Calculated properties

r²SCAN with HSE06 band edges run on zinc blende boron phosphide [F-43m], titanium at an interstitial site (remark: a lower state may be missing; such peaks were too low in GaN) finished: luminescence band maximum for radiative capture of an electron by the defect with charge +2 = 1.46 eV
DFT (r2SCAN) run on an O vacancy in a stack of amorphous ZrO2 between TiN(001) electrodes, 2.0 Å from the electrode's outer plane at interface 1, at a site bonded to 1 Ti + 3 Zr, 8.6×10¹³ per cm² (remark: one site in one model) finished: number of electrons transferred from the defect to the electrode (Bader) = 0.82, shortest distance across the vacancy, Zr-Zr = 3.12 Å
DFT (PBEsol) run on orthorhombic TiB (titanium monoboride) [Pnma] (remark: not checked against measurements) finished: (ρ₀λ)_a, constant mean free path = 17.7 ×10⁻¹⁶ Ω m², resistivity–mean free path product for transport along b, constant-λ approximation = 5.92 ×10⁻¹⁶ Ω m², (ρ₀λ)_c, constant mean free path = 15.3 ×10⁻¹⁶ Ω m², direction-averaged ρ₀λ product (constant mean free path approximation) = 10.3 ×10⁻¹⁶ Ω m²
r²SCAN-D4/SMD//B3LYP-D4 run on Ga–O bond scission in Ga(OH)F(H2O)-OGa(OH)2(H2O), a molecular model of Ga2O3, via acidic hydrolysis with H3O⁺ in water, with 3 extra water molecules treated explicitly, 1 mol L⁻¹ etchant, via hydrolysis (remark: this method missed its lab check; includes the metal's uptake of water; the metal may hold too few waters; forms with a further bridge, which can be much lower, were left out) finished: relative Gibbs energy of the pre-reactive complex (25 °C, separated reactants as zero) = -22.9 kJ/mol, activation free energy ΔG‡ for breaking the Ga-O bond at 25 °C (referenced to infinitely separated reactants) = 16.1 kJ/mol, G(product complex) − G(separated reactants) at 25 °C = -11.9 kJ/mol